Rb24HgCd7I40 [I-4m2] was studied in HSEsol, where its mean atomic volume equals 43.5 A^3/atom. ZnHfN₂ [Pna2₁] was studied in r2SCAN+rVV10, averaged at 300 K, where its ⟨mh*⟩ equals 1.91 m0. tungsten tetraboride [P6₃/mmc] was studied in r2SCAN meta-GGA, where its crystal density equals 9.13 g/cc, its signed distance to the hull of all other phases (positive above) equals 9 meV atom⁻¹, its E_coh equals 6.77 eV per atom and its Fermi-level density of states equals 0.09 per eV per atom. Within r2SCAN+rVV10, cesium tellurate [Pnma] is found to have a magnetic moment per atom of 0.00 μB per atom. Ba₆PtTi₅O₁₈ [P3m1] was studied in r2SCAN, harmonic, where its lowest Γ-point optical phonon frequency (r2SCAN, negative if imaginary) equals 43 cm-1, its highest zone-centre mode frequency from r²SCAN, neglecting LO–TO splitting equals 789 cm-1, its lowest r2SCAN phonon frequency at zone-boundary points q = G/2 (negative if imaginary) equals 31 cm-1, its r²SCAN minimum phonon frequency (negative if imaginary, otherwise set to 0) equals 0 cm-1, its max. phonon freq. (r2SCAN) equals 789 cm-1 and its r²SCAN mean phonon frequency equals 317 cm-1. SmCoGe [Pnma] was studied in r2SCAN meta-GGA, where its transport spin polarization (negative if minority spins dominate) equals 0.00 %, its ωp,min over all directions equals 1.34 eV, its maximum plasma frequency over all directions equals 1.82 eV, its ρλ product equals 36.3 10⁻¹⁶ Ω m², its resistivity × electron MFP, best axis equals 28.8 10⁻¹⁶ Ω m² and its product of bulk resistivity and mean free path along the least favourable axis equals 47.7 10⁻¹⁶ Ω m². Within r2SCAN+U, Na₂CoGeO₄ [Pc] is found to have a crystal density of 3.75 g/cc and a signed distance to the hull of all other phases (positive above) of -14 meV atom⁻¹. LiNbO3-type zinc metastannate [R3c] was studied in DFT (PBEsol), where its magnetic moment per atom equals 0.00 μB per atom. HgSb2 [P-3m1] was studied in r2SCAN meta-GGA, where its bulk modulus K equals 26 GPa. LaOs₂Si₂ [I4/mmm] was studied in r2SCAN meta-GGA, where its magnetic moment per atom equals 0.00 μB per atom. wurtzite-stannite Cu2CdGeS4 [Pmn21] was studied in the study of doping limits (r2SCAN, against HSE06's band edges), where its n-type pinning energy below the CBM equals 0.61 eV and its p-type doping limit above the VBM equals 0.17 eV. Within r2SCAN meta-GGA, the (001) surface of Ba4In6O13 [Iba2] (remark: perhaps lowered by a distortion) is found to have a surface energy of 1.06 J/m². Hg₂₄Zn₇RuSe₃₂ [Fmm2] was studied in r2SCAN+rVV10, where its mean atomic volume equals 27.2 A^3/atom. Bi₃O₂F₅ [Pnma] was studied in r2SCAN, for its lowest face, where its E_surf equals 0.25 J/m² and its surface ionization energy equals 7.07 eV. Hf₂ZrGaN [Cmcm] was studied in r2SCAN+rVV10, where its enthalpy of formation equals -1.19 eV per atom. Within r2SCAN meta-GGA, Zn2Al2S5 [P21] is found to have a theoretical smallest valence-to-conduction band separation at the same k-point of 3.71 eV.